With LDA, we obtain for Se substituting for Te in NiAs-type MgTe (P63/mmc) (1 in 24) (remark: doubtful: it includes the strain energy of another functional's geometry) a substitution energy of -0.6 eV.
Calculations on tungsten on the titanium site (WTi) in anti-CdI2-type dititanium monoxide (W doping level: 25%) with GGA-PBE yield an electronic DOS in a window of about ±0.4 eV centered on the Fermi energy of 0.591 states/eV per atom.